| crystal | symmetry | system | method | remark | result |
|---|---|---|---|---|---|
| amorphous InGaZnO$_{4}$ with 6.9 OH groups/nm² | - | Ta atom (in Cl3HOTa; bonded to O and 3 Cl, and to 2 O of the surface) of the adsorbed product of the step O-TaCl4* + H2O → O-TaCl3(OH)* + HCl (earlier: TaCl5 binds at O-H and loses Cl as HCl), surface coverage 0.86 nm⁻² | PBEsol ΔSCF on r²SCAN+rVV10 geometries | not checked against measurements; one small patch, and a learned potential made the glass; the surface is metastable, as it has a lower form; the product may have lower forms; less sure, as electrons probably drifted into a level that the hole pulls down; less sure for a transition metal in a compound | Ta 4f7/2 CLS relative to Ta coordinated to 5 Cl in an isolated TaCl$_{5}$ molecule -2.15 eV |
| aqueous cleavage of the Hf-O bond of Hf(OH)3-OZr(OH)3 (a cluster model of doped or mixed HfO2) by HF with H3O⁺ | - | 1 M pre-complexed etchant, +3 explicit H2O, new metal-ligand bond forms first | ωB97M-V/SMD//B3LYP-D4 | this method missed its lab check; another path, with a much lower barrier, may be taken instead; the metal has fewer neighbors than in many solids, so may react far more easily than its film; the metal may hold too few waters; ωB97M-V's barriers on metals are below measured ones; forms with a further bridge, which can be much lower, were left out | ΔG‡ at 25 °C (maximum rise in G from the reactants or any prior minimum) 70.4 kJ/mol; log10 of the per-bond transition state theory rate in s⁻¹ at 25 °C with 1 M preformed etchant complex 0.5 |
| S-loss channel forming WF$_{2}$⁻ in DEA to gaseous WSF$_{2}$ | - | - | CCSD(T)//ωB97X-D3(BJ) | not checked against measurements; a ground state's spin is unsure | thermodynamic threshold energy at 0 K 4.28 eV |
| zinc-blende BP | F-43m | F on P's site, charge +1, 1 unpaired electron, F relaxed off the site, no free-carrier scattering, 1e20 defects/cm³ | PBEsol (partly with r²SCAN force constants) + T-matrix and Boltzmann transport | the same calculation in r2SCAN missed its lab check on dopants that give free carriers; leaves out scattering by the defect's spin or reorientation; from a small supercell, whose images affect the defect strongly | average phonon-defect relaxation rate 1/τ at 1.5 THz, force-constant change only 0.44 ns⁻¹; average phonon-defect relaxation rate 1/τ at 2 THz, force-constant change only 1.7 ns⁻¹; average phonon-defect relaxation rate 1/τ at 3 THz, force-constant change only 54 ns⁻¹; average phonon-defect relaxation rate 1/τ at 4 THz, force-constant change only 88 ns⁻¹; average phonon-defect relaxation rate 1/τ at 6 THz, force-constant change only 150 ns⁻¹; average phonon-defect relaxation rate 1/τ at 8 THz, force-constant change only 150 ns⁻¹ |